Computed values

Crystal	System	Method	Remark	Mo 3d5/2 core-level binding energy relative to E_F (calibrated against one experimental peak) [eV]	Mo 3d5/2 core-level shift with respect to the substrate line [eV]	Initial-state contribution to the substrate-referenced molybdenum 3d5/2 binding-energy shift [eV]	Final-state component of the Mo 3d5/2 CLS (referenced to the substrate line) [eV]
pristine Mo(110)	surface Mo atom (bonded to 10 Mo, and to N of the adsorbate; 0.2 Å above the adsorbate-free surface's top heavy atom) beside intact adsorbed HfCp(NMe2)3, at a coverage of 0.89/nm²	r2SCAN ΔSCF on r2SCAN+rVV10 geometries	its lab check passed, but had no case like this; partly dissociated, with a bond stretched by over 18%	227.79	-0.11	0.01	-0.12